Simulation summary

DFT-r2SCAN gives α-UH2O4 ((100) in-plane biaxial strain of +1%) (remark: doubtful: two programs disagree under PBEsol) a shortest distance from U to its first shell of neighbours of 1.785 Å and a longest distance from U to its first shell of neighbours of 1.785 Å.